Computed values

Calculations on Pd7Se2 [P21/c] with DFT (r2SCAN) yield an electronic density of states at the Fermi level N(EF) of 0.48 per eV per atom.

With DFT (r2SCAN), we obtain for La₂Cu₂Zn [C2/c, monoclinic] an electronic density of states at the Fermi level N(EF) of 0.83 per eV per atom.

With DFT (r2SCAN), we obtain for Zr₂CoAl₃ [R3̄m, rhombohedral] an electronic density of states at the Fermi level N(EF) of 0.54 per eV per atom.

With DFT (r2SCAN), we obtain for Sc₅CuAg₄ [P4/mmm, tetragonal] an electronic density of states at the Fermi level N(EF) of 0.68 per eV per atom.

With r2SCAN+rVV10, we obtain for CaLaY₂Sb₄ [P2/m, monoclinic] an electronic density of states at the Fermi level N(EF) of 0.40 per eV per atom.

With DFT (r2SCAN), we obtain for NbNi2Pd [Pmmn] an electronic density of states at the Fermi level N(EF) of 0.64 per eV per atom.

With DFT (r2SCAN), we obtain for Fe₁₄GaSi [P4/mmm, tetragonal] an electronic density of states at the Fermi level N(EF) of 0.49 per eV per atom.

Calculations on La3Mg7Ge4 [C2/m] with DFT (r2SCAN) yield an electronic density of states at the Fermi level N(EF) of 0.30 per eV per atom.

With r2SCAN+U, we obtain for AgCr(PO₄)₂ [P1̄, triclinic] an electronic density of states at the Fermi level N(EF) of 0.046 per eV per atom.

With DFT (r2SCAN), we obtain for Y2ZnAl2 [Immm] an electronic density of states at the Fermi level N(EF) of 0.63 per eV per atom.

With DFT (r2SCAN), we obtain for ZnAl₆ [Cmcm, orthorhombic] an electronic density of states at the Fermi level N(EF) of 0.35 per eV per atom.

Calculations on Mn₂Co₂Ir₂GaAl [P4̄m2, tetragonal] with DFT (r2SCAN) yield an electronic density of states at the Fermi level N(EF) of 0.29 per eV per atom.

With DFT (r2SCAN), we obtain for Sc₅Ga₂Si [I4/mcm, tetragonal] an electronic density of states at the Fermi level N(EF) of 0.81 per eV per atom.

Calculations on Ag₆SnF₁₂ [R3̄, rhombohedral] with DFT (r2SCAN) yield an electronic density of states at the Fermi level N(EF) of 0.44 per eV per atom.

With DFT (r2SCAN), we obtain for CuSc6Se5 [C2/m] an electronic density of states at the Fermi level N(EF) of 0.28 per eV per atom.

With DFT (r2SCAN), we obtain for Sc6BiAs2S3 [C2/m] an electronic density of states at the Fermi level N(EF) of 0.39 per eV per atom.

With DFT (r2SCAN), we obtain for Sr₂RhPd₃Ga₄ [P4̄m2, tetragonal] an electronic density of states at the Fermi level N(EF) of 0.40 per eV per atom.

With DFT (r2SCAN), we obtain for W₂CrB₂ [P4/mbm, tetragonal] an electronic density of states at the Fermi level N(EF) of 0.47 per eV per atom.

With DFT (r2SCAN), we obtain for MnRu₆Ga₅ [Cmmm, orthorhombic] an electronic density of states at the Fermi level N(EF) of 0.74 per eV per atom.

Calculations on CaMg4Cu [Pmma] with DFT (r2SCAN) yield an electronic density of states at the Fermi level N(EF) of 0.41 per eV per atom.

With DFT (r2SCAN), we obtain for Ba₆RhAu₂S [R3, rhombohedral] an electronic density of states at the Fermi level N(EF) of 0.73 per eV per atom.

With DFT (r2SCAN), we obtain for Y2PtIn8 [P4/mmm] an electronic density of states at the Fermi level N(EF) of 0.37 per eV per atom.

With DFT (r2SCAN), we obtain for Hf₅Ga₆ [Cmmm, orthorhombic] an electronic density of states at the Fermi level N(EF) of 0.45 per eV per atom.

With r2SCAN+rVV10, we obtain for ZnAuTe₂ [I4̄2d, tetragonal] an electronic density of states at the Fermi level N(EF) of 0.66 per eV per atom.